{"formula": "barium chromium sulfide BaCrS2", "sg": "P4/nmm, no. 129", "case": "ε_biax = +1.5% in the (001) plane", "xc": "PBEsol+DMFT", "largest lasting moment of a d shell in the paramagnet [μB]": 3.771, "largest instantaneous moment of a d shell [μB]": 3.917}
{"formula": "Mn-Rh-Ni-Al compound MnRhNiAl", "sg": "Pmmm, no. 47", "xc": "PBEsol+DMFT", "largest lasting moment of a d shell in the paramagnet [μB]": 3.701, "largest instantaneous moment of a d shell [μB]": 3.833}
{"formula": "Cu-Ni-Sn compound Cu2NiSn", "sg": "P4/mmm, no. 123", "xc": "PBEsol+DMFT", "largest lasting moment of a d shell in the paramagnet [μB]": 0.060, "largest instantaneous moment of a d shell [μB]": 0.938, "mass enhancement of the quasiparticles": 1.171}
{"formula": "Mn2TiS4", "sg": "Cm", "case": "+0.8% biaxial strain in the (001) plane", "xc": "PBEsol+DMFT", "largest lasting moment of a d shell in the paramagnet [μB]": 4.354, "largest instantaneous moment of a d shell [μB]": 4.416}
{"formula": "B2 CoGa", "sg": "Pm-3m, no. 221", "case": "ε_biax = -0.75% in the (111) plane", "xc": "PBEsol+DMFT", "largest lasting moment of a d shell in the paramagnet [μB]": 0.206, "largest instantaneous moment of a d shell [μB]": 1.366, "mass enhancement of the quasiparticles": 1.470}
{"formula": "zirconium cobalt germanide ZrCoGe", "sg": "P63/mmc, no. 194", "xc": "PBEsol+DMFT", "largest lasting moment of a d shell in the paramagnet [μB]": 0.246, "largest instantaneous moment of a d shell [μB]": 1.441, "mass enhancement of the quasiparticles": 1.295}
{"formula": "L12 Fe3Pt", "sg": "Pm-3m", "xc": "PBEsol+DMFT", "largest lasting moment of a d shell in the paramagnet [μB]": 1.944, "largest instantaneous moment of a d shell [μB]": 2.473, "mass enhancement of the quasiparticles": 4.466}
{"formula": "Hf-V-In compound Hf2VIn", "sg": "P4/mmm, no. 123", "xc": "PBEsol+DMFT", "largest lasting moment of a d shell in the paramagnet [μB]": 0.906, "largest instantaneous moment of a d shell [μB]": 2.022, "mass enhancement of the quasiparticles": 1.599}
{"formula": "yttrium iron oxide Y2FeO4", "sg": "I4/mmm, no. 139", "case": "pressure: 2 GPa", "xc": "PBEsol+DMFT", "largest lasting moment of a d shell in the paramagnet [μB]": 3.450, "largest instantaneous moment of a d shell [μB]": 3.528}
{"formula": "C2Cr3N3Ta2", "sg": "P3m1, no. 156", "case": "ε_biax = -0.75% in the (0001) plane", "xc": "PBEsol+DMFT", "largest lasting moment of a d shell in the paramagnet [μB]": 0.298, "largest instantaneous moment of a d shell [μB]": 1.916, "mass enhancement of the quasiparticles": 1.265}
{"formula": "Rb2MnBr4", "sg": "Fmmm", "case": "+2% uniaxial strain along [001]", "xc": "PBEsol+DMFT", "largest lasting moment of a d shell in the paramagnet [μB]": 4.854, "largest instantaneous moment of a d shell [μB]": 4.868}
{"formula": "yttrium ruthenium zinc carbide Y2RuZnC", "sg": "P4/mmm, no. 123", "xc": "PBEsol+DMFT", "largest lasting moment of a d shell in the paramagnet [μB]": 0.000, "largest instantaneous moment of a d shell [μB]": 1.520, "mass enhancement of the quasiparticles": 1.046}
{"formula": "FeNi2B", "sg": "Pnma", "case": "+1% biaxial strain in the (001) plane", "xc": "PBEsol+DMFT", "largest lasting moment of a d shell in the paramagnet [μB]": 1.823, "largest instantaneous moment of a d shell [μB]": 2.340}
{"formula": "Mn-Pt compound Mn3Pt", "sg": "Pm-3m, no. 221", "xc": "PBEsol+DMFT", "remark": "not the ground state", "largest lasting moment of a d shell in the paramagnet [μB]": 1.479, "largest instantaneous moment of a d shell [μB]": 2.503, "mass enhancement of the quasiparticles": 3.226}
{"formula": "NiSi2", "sg": "Pnnm", "xc": "PBEsol+DMFT", "largest lasting moment of a d shell in the paramagnet [μB]": 0.015, "largest instantaneous moment of a d shell [μB]": 0.974, "mass enhancement of the quasiparticles": 1.067}
{"formula": "titanium manganese antimonide TiMnSb", "sg": "P4/nmm, no. 129", "xc": "PBEsol+DMFT", "largest lasting moment of a d shell in the paramagnet [μB]": 0.304, "largest instantaneous moment of a d shell [μB]": 1.965, "mass enhancement of the quasiparticles": 1.366}